DFT results

Within r2SCAN, a (112)-oriented ThNiAuGaAl surface (space group #129) is found to have a molecular NH<sub>3</sub> adsorption energy (DFT, r2SCAN) of -1.14 eV.